DFT results

(100) LaLiSb2 surface (P4/nmm, No. 129), 6.5-Å-thick slab | vdW-DF-cx (remark: doubtful: it includes the strain energy of another functional's geometry) | γ_surf: 1.2 J m⁻²